Calculated properties

compound  system  method  remark  normal stress at 15% strain [GPa]
interstitial H at the Σ9 (114)[1-10] symmetric tilt grain boundary in bcc Mo  one H atom per 0.21 nm² of boundary, pulled along its normal at 0 K with the lateral lattice held, 36-site bicrystal 4.5 Å across at its narrowest with boundaries 14 Å apart, strain counted from the clean bicrystal's length, tension positive  RPBE  not fully relaxed  15.0